DFT results

r2SCAN+rVV10 shifted to the HSE06 gap run on InAc2K3S6 (C2/m) finished: refractive index along c* at a wavelength of 589 nm = 2.18, real part of the refractive index for E ∥ b at 589 nm = 2.33, refractive index n along [100] at λ = 589 nm = 2.33